DFT results

According to r2SCAN with HSE06 band edges, a native O interstitial in alpha-Mg2GeO4 has an emission linewidth at 300 K for hole capture by the -2 charge state of 0.73 eV.
At the r2SCAN with HSE06 band edges level, substitutional Tm on the Ta site in alumotantite (AlTaO4) (remark: further charges may be stable) shows a free-to-bound emission linewidth at 300 K (electron capture in charge state -1) of 0.71 eV.
At the r2SCAN with HSE06 band edges level, an Al-on-Cu antisite defect in monoclinic Cu2Al2TeS3 (C2) (remark: further charges may be stable) shows an emission linewidth at 300 K for hole capture by the 0 charge state of 0.45 eV.
At the r2SCAN with HSE06 band edges level, a Be vacancy in cubic ZnBe3Se4 (P-43m) shows a free-to-bound emission linewidth at 300 K (electron capture in charge state -1) of 0.33 eV.
According to r2SCAN with HSE06 band edges, a Si-on-Al antisite defect in monoclinic Al2Si2O7 (C2/c) has an emission linewidth at 300 K for hole capture by the 0 charge state of 1.07 eV.
According to r2SCAN with HSE06 band edges, substitutional Al on the B site in cristobalite-type BPO4 has an emission linewidth at 300 K for hole capture by the -2 charge state of 1.03 eV.
At the r2SCAN with HSE06 band edges level, substitutional Pb on the Ga site in monoclinic Ga2O3 (4i Wyckoff site with reduced coordinates (0.34, 0, 0.19)) shows an emission linewidth at 300 K for hole capture by the 0 charge state of 0.69 eV.
According to r2SCAN with HSE06 band edges, substitutional Dy on the Ba site in double perovskite Ba2MgMoO6 (remark: further charges may be stable) has an emission linewidth at 300 K for hole capture by the 0 charge state of 0.62 eV.
At the r2SCAN with HSE06 band edges level, Mg on Al's site in AlF3 (Cmcm) (site 4a at 0 0 0) (remark: further charges may be stable) shows a free-to-bound emission linewidth at 300 K (electron capture in charge state 0) of 0.94 eV.
At the r2SCAN with HSE06 band edges level, an O vacancy in rhombohedral YOF (R-3m) (remark: further charges may be stable) shows an emission linewidth at 300 K for hole capture by the +1 charge state of 0.80 eV.
At the r2SCAN with HSE06 band edges level, a Ga-on-S antisite defect in orthorhombic Y3GaS6 (Cmc2_1) (4a site at (0, 0.46, 0.77)) (remark: further charges may be stable) shows a free-to-bound emission linewidth at 300 K (electron capture in charge state +2) of 0.37 eV.
According to r2SCAN with HSE06 band edges, substitutional N on the O site in rooseveltite (BiAsO4) (4e (0.36, 0.6, 0.03)) has a free-to-bound emission linewidth at 300 K (electron capture in charge state 0) of 0.70 eV.
At the r2SCAN with HSE06 band edges level, substitutional Al on the Ge site in orthorhombic TiGeO4 (Cmmm) (remark: further charges may be stable) shows a free-to-bound emission linewidth at 300 K (electron capture in charge state 0) of 0.65 eV.
According to HSE06, an O vacancy in lithiowodginite (LiTa3O8) (crystallographic site 8f, atomic coordinates (0.15, 0.05, 0.06)) (remark: further charges may be stable) has an emission linewidth at 300 K for hole capture by the +1 charge state of 0.76 eV.
At the r2SCAN with HSE06 band edges level, substitutional N on the O site in takedaite (Ca3(BO3)2) shows a free-to-bound emission linewidth at 300 K (electron capture in charge state 0) of 0.76 eV.
At the r2SCAN with HSE06 band edges level, an O vacancy in monoclinic TiGe2O6 (C2/c) (crystallographic site 8f, atomic coordinates (0.14, 0.23, 0.24)) shows an emission linewidth at 300 K for hole capture by the -1 charge state of 0.60 eV.